When Hf₂SSe₅V [Cm] is calculated with v2-sregTM, the electronic density of states near the Fermi level (within about 0.2 eV) is 0.410 states/eV per atom, the spin polarization around the Fermi energy is 72.35 % and the highest spin magnetic moment among all atomic sites is 1.266 Bohr magnetons. When LaCuO3 [R-3c] (-3% uniaxial strain along [0001], other dimensions held) is calculated with GGA-PBEsol, the electronic density of states near the Fermi level (within about 0.2 eV) is 0.262 states/eV per atom, the strain energy per atom is 10.22 meV per atom and the uniaxial stress σ (positive in tension) is -9.486 GPa. When PtSe₄Ti [P2/m] (at 1.5 GPa) is calculated with LDA (VWN), the electronic density of states near the Fermi level (within about 0.2 eV) is 0.360 states/eV per atom. When Nb5MoCo4 [P4/mmm] is calculated with GGA-PBEsol, the electronic density of states near the Fermi level (within about 0.2 eV) is 1.185 states/eV per atom. We ran OFR2 on SnHfMoS6 [P3m1] (at 6 GPa) and found that its electronic density of states near the Fermi level (within about 0.2 eV) is 0.198 states/eV per atom. When BIn₃N₂P₂ [P3m1] ((0001) in-plane biaxial strain of -3.6%, no out-of-plane cell relaxation) is calculated with TPSS, the electronic density of states near the Fermi level (within about 0.2 eV) is 0.115 states/eV per atom. We ran TM on AgFeSc₂ [P4/mmm] and found that its electronic density of states near the Fermi level (within about 0.2 eV) is 0.494 states/eV per atom and its mean Fermi speed is 4.710 10⁵ m/s. When Mg₂Ni₂Si₃ [C2/m] (uniaxially strained by +2% along [100]) is calculated with HSE, the electronic density of states near the Fermi level (within about 0.2 eV) is 0.226 states/eV per atom. We ran r²SCAN-L on CrFe₃Zr₄ [P4/mmm] (lattice parameters set to Ti₄CrFe₃ values) and found that its electronic density of states near the Fermi level (within about 0.2 eV) is 0.667 states/eV per atom. When AuPt [R3̄m] is calculated with PBEsol+SOC, the electronic density of states near the Fermi level (within about 0.2 eV) is 0.569 states/eV per atom. When Co₂FeMnNi [Fmm2] ((001) plane strained biaxially by -2.4%) is calculated with GGA-PBEsol, the electronic density of states near the Fermi level (within about 0.2 eV) is 1.459 states/eV per atom, the spin polarization around the Fermi energy is -19.47 %, the highest spin magnetic moment among all atomic sites is 2.167 Bohr magnetons, the strain energy per atom is 17.60 meV per atom and the mean biaxial stress (tension positive) is -11.73 GPa. We ran r²SCAN+rVV10 on Hf₃In₂Ir₂MgNi [Amm2] and found that its electronic density of states near the Fermi level (within about 0.2 eV) is 0.529 states/eV per atom. When Cd2CoPtN [P4/mmm] is calculated with TM, the electronic density of states near the Fermi level (within about 0.2 eV) is 0.464 states/eV per atom. We ran GGA-PBEsol on NScSnZr [P6̄m2] (lattice parameters set to ScTiSnN values) and found that its electronic density of states near the Fermi level (within about 0.2 eV) is 0.301 states/eV per atom. When Fe₅GaGeMn [Amm2] (uniaxially strained by +0.5% along [010]) is calculated with r²SCAN, the electronic density of states near the Fermi level (within about 0.2 eV) is 0.563 states/eV per atom, the spin polarization around the Fermi energy is -29.60 % and the highest spin magnetic moment among all atomic sites is 2.787 Bohr magnetons. When AuIr₃ [I4/mmm] (lattice parameters set to Ir₃Rh values) is calculated with rMS-RPBEl, the electronic density of states near the Fermi level (within about 0.2 eV) is 0.974 states/eV per atom. We ran LDA on AgPd₇ [Fm3̄m] and found that its electronic density of states near the Fermi level (within about 0.2 eV) is 1.597 states/eV per atom, its Hill shear modulus is 59.84 GPa, its polycrystalline Young's modulus (Hill) is 164.6 GPa, its elastic modulus C11 is 262.4 GPa, its elastic modulus C12 is 199.2 GPa and its elastic modulus C44 is 91.61 GPa. We ran r²SCAN on SbSc₅ [Cmmm] (at 1 GPa) and found that its electronic density of states near the Fermi level (within about 0.2 eV) is 1.499 states/eV per atom. When Ag₂CoS₄Sn [I4̄2m] is calculated with GGA-PBEsol, the electronic density of states near the Fermi level (within about 0.2 eV) is 0.447 states/eV per atom, the spin polarization around the Fermi energy is -60.92 % and the highest spin magnetic moment among all atomic sites is 1.932 Bohr magnetons. We ran AM05+SOC on CuAl2-type FeGe₂ (+1.5% shear, axes [110] and [001]) and found that its electronic density of states near the Fermi level (within about 0.2 eV) is 0.519 states/eV per atom, its highest spin magnetic moment among all atomic sites is 1.172 Bohr magnetons and its largest single-atom μ_orb (magnitude) is 0.037 Bohr magnetons. In the lab, unstrained FeGe2 (I4/mcm) shows an ordered moment of 1 μB (for Fe, 4.2 K, approximate). We ran r²SCAN on C₃HfNbW [P3m1] (lattice parameters set to TiWNbC₃ values) and found that its electronic density of states near the Fermi level (within about 0.2 eV) is 0.317 states/eV per atom. When Ta3MoN2 [P3m1] (-1.5% biaxial strain in the (0001) plane) is calculated with optB88-vdW, the electronic density of states near the Fermi level (within about 0.2 eV) is 0.502 states/eV per atom. When CsCl-type CoSi [Pm-3m] (+0.5% uniaxial strain along [111]) is calculated with r²SCAN, the electronic density of states near the Fermi level (within about 0.2 eV) is 0.443 states/eV per atom, the mean Fermi speed is 2.825 10⁵ m/s, the spin polarization around the Fermi energy is -60.02 %, the highest spin magnetic moment among all atomic sites is 0.975 Bohr magnetons, the strain energy per atom is -1.384 meV per atom and the uniaxial stress σ (positive in tension) is 1.303 GPa. When Hf3Mo2C2N3 [R3m] is calculated with r²SCAN+SOC, the electronic density of states near the Fermi level (within about 0.2 eV) is 0.346 states/eV per atom. When Cs3In3As2 [R-3m] is calculated with rMGGAC, the electronic density of states near the Fermi level (within about 0.2 eV) is 1.113 states/eV per atom. When Ca₅Mg [C2/m] is calculated with HSE (remark: doubtful: it relaxed to a cell whose proportions differ from the given one's by over 8%), the electronic density of states near the Fermi level (within about 0.2 eV) is 0.851 states/eV per atom. We ran rev-vdW-DF2 on MoSe₄Te₂V₂ [P6̄m2] and found that its electronic density of states near the Fermi level (within about 0.2 eV) is 0.490 states/eV per atom, its spin polarization around the Fermi energy is -36.56 % and its highest spin magnetic moment among all atomic sites is 0.855 Bohr magnetons. When MgMoZr₂ [P4/mmm] (uniaxial strain ∥ [001]: +2.25%, transverse dimensions constant) is calculated with r²SCAN+rVV10, the electronic density of states near the Fermi level (within about 0.2 eV) is 0.915 states/eV per atom, the mean Fermi speed is 3.210 10⁵ m/s, the strain energy per atom is 2.498 meV per atom and the uniaxial stress σ (positive in tension) is 1.762 GPa. We ran LDA on Nb₂NiRu₅ [Pmmm] and found that its electronic density of states near the Fermi level (within about 0.2 eV) is 0.938 states/eV per atom. When CoMg₂Sn [P6₃/mmc] is calculated with r²SCAN, the electronic density of states near the Fermi level (within about 0.2 eV) is 0.553 states/eV per atom. We ran HSE on Ru3Si2B2 [Cmmm] and found that its electronic density of states near the Fermi level (within about 0.2 eV) is 0.175 states/eV per atom. We ran vdW-DF2 on AlGeSb [P3̄m1] (lattice parameters set to GaGeSb values) and found that its electronic density of states near the Fermi level (within about 0.2 eV) is 0.123 states/eV per atom.